DFT results

[transition-state theory on optB88-vdW//r2SCAN+rVV10 (no better than guessing on published processes)] pristine Cu(111) compared to a-SiO2 with a surface OH density of 4.1 per nm², initial uptake of RuO4 after the inhibitor pyrrole (100 Pa; a full layer wherever it stays), partial pressure of the precursor: 10 Pa (remark: r2SCAN+rVV10 missed its lab check on sticking probabilities; first steps on ideal surfaces, not a film's selectivity; one patch of a glass that a learned potential made; the limits are for a further step that takes 1 s or no time; the slab has a lower form; this approach missed its lab check on selectivity; uptake on Cu(111) is rough; uptake on SiO2 is rough): lower bound on the uptake rate on Cu(111) relative to that on SiO2 at 150 °C, as log10 = 10.1, lower bound on the uptake rate on Cu(111) relative to that on SiO2 at 250 °C, as log10 = 9.0, lower bound on the uptake rate on Cu(111) relative to that on SiO2 at 350 °C, as log10 = 8.2, upper bound of log_10(r_Cu(111)/r_SiO2), r = uptake rate, at 150 °C = 22.2, upper bound of log_10(r_Cu(111)/r_SiO2), r = uptake rate, at 250 °C = 21.1, upper bound of log_10(r_Cu(111)/r_SiO2), r = uptake rate, at 350 °C = 20.3